* hydrogen interstitial (H_i) in amorphous In-Zn oxide with In:Zn = 1:2, average over samples: DD-PBE0 + transition-state theory with r²SCAN prefactors (remark: a learned potential made the glass; the activation energy is too high, to judge by measurements) activation energy of diffusion for the defect in the +1 charge state, 100–400 °C 1.26 eV
* hydrogen interstitial (H_i) in amorphous Ga-Zn oxide with Ga:Zn = 2:1, number of atoms: 168, sample index: 6: r²SCAN + transition-state theory (remark: a learned potential made the glass; the activation energy is too high, to judge by measurements) activation energy of diffusion for the defect in the +1 charge state, 100–400 °C 1.28 eV, log10 of the diffusion pre-exponential factor D0 in cm²/s, charge state +1, 100 to 400 °C -1.1
* V_O defect in amorphous In-Ga-Zn oxide, In/Ga/Zn = 10/1/1, average over samples: r²SCAN + transition-state theory (remark: a learned potential made the glass; not checked against measurements) activation energy of diffusion for the defect in the +2 charge state, 100–400 °C 1.17 eV
* V_O in a-Ga2O3, number of atoms: 180, sample index: 4: HISS + transition-state theory with r²SCAN prefactors (remark: a learned potential made the glass; not checked against measurements; corrected for the glass's own relaxation; a lower path may be missing) activation energy of diffusion for the defect in the +2 charge state, 100–400 °C 1.84 eV, log10 of the diffusion pre-exponential factor D0 in cm²/s, charge state +2, 100 to 400 °C -0.6
* interstitial H in amorphous In-Ga-Zn oxide (In:Ga:Zn = 1:4:1), 174-atom sample no. 1: HSE06 (relaxed in HSE06) + transition-state theory with r²SCAN prefactors (remark: a learned potential made the glass; the activation energy is too high, to judge by measurements) activation energy of diffusion for the defect in the +1 charge state, 100–400 °C 1.16 eV, log10 of the diffusion pre-exponential factor D0 in cm²/s, charge state +1, 100 to 400 °C -1.8
* an O vacancy in amorphous InGaZnO4 of low density (4.75 g/cm³), 168-atom sample no. 3: HSE06 (relaxed in HSE06) + transition-state theory with r²SCAN prefactors (remark: a learned potential made the glass; not checked against measurements) activation energy of diffusion for the defect in the +2 charge state, 100–400 °C 1.62 eV, log10 of the diffusion pre-exponential factor D0 in cm²/s, charge state +2, 100 to 400 °C 0.2
* oxygen vacancy in amorphous Ga–Zn–O (Ga:Zn = 1:5), number of atoms: 150, sample index: 6: r²SCAN + transition-state theory (remark: a learned potential made the glass; not checked against measurements; corrected for the glass's own relaxation) activation energy of diffusion for the defect in the +2 charge state, 100–400 °C 1.22 eV, log10 of the diffusion pre-exponential factor D0 in cm²/s, charge state +2, 100 to 400 °C -1.7
* oxygen vacancy in amorphous In–Zn–O (In:Zn = 1:5), number of atoms: 150, sample index: 2: DD-PBE0 + transition-state theory with r²SCAN prefactors (remark: a learned potential made the glass; not checked against measurements; a lower path may be missing) activation energy of diffusion for the defect in the +2 charge state, 100–400 °C 1.78 eV, log10 of the diffusion pre-exponential factor D0 in cm²/s, charge state +2, 100 to 400 °C -0.3
* V_O defect in amorphous In-Ga-Zn oxide, In/Ga/Zn = 2/3/1, number of atoms: 174, sample index: 2: HSE06 (relaxed in HSE06) + transition-state theory with r²SCAN prefactors (remark: a learned potential made the glass; not checked against measurements; corrected for the glass's own relaxation) activation energy of diffusion for the defect in the +2 charge state, 100–400 °C 1.87 eV, log10 of the diffusion pre-exponential factor D0 in cm²/s, charge state +2, 100 to 400 °C -1.2
* hydrogen interstitial (H_i) in a-In-Ga-Zn-O with In:Ga:Zn = 3:1:1, average over samples: r²SCAN + transition-state theory (remark: a learned potential made the glass; the activation energy is too high, to judge by measurements) activation energy of diffusion for the defect in the +1 charge state, 100–400 °C 1.28 eV
* hydrogen interstitial (H_i) in a-In-Ga-Zn-O with In:Ga:Zn = 5:1:3, number of atoms: 168, sample index: 1: HISS + transition-state theory with r²SCAN prefactors (remark: a learned potential made the glass; the activation energy is too high, to judge by measurements) activation energy of diffusion for the defect in the +1 charge state, 100–400 °C 1.32 eV, log10 of the diffusion pre-exponential factor D0 in cm²/s, charge state +1, 100 to 400 °C -1.3
* V_O defect in amorphous In-Ga-Zn oxide, In/Ga/Zn = 4/2/3, number of atoms: 168, sample index: 2: r²SCAN + transition-state theory (remark: a learned potential made the glass; not checked against measurements) activation energy of diffusion for the defect in the +2 charge state, 100–400 °C 1.04 eV, log10 of the diffusion pre-exponential factor D0 in cm²/s, charge state +2, 100 to 400 °C -1.1